TaSe2, sheet; optB88-vdW; ΔHf -0.74 eV per atom
tetragonal Mg2HfZrO6 (P4/mmm, no. 123); MACE-MPA-0 (machine-learned potential); ΔHf -2.67 eV per atom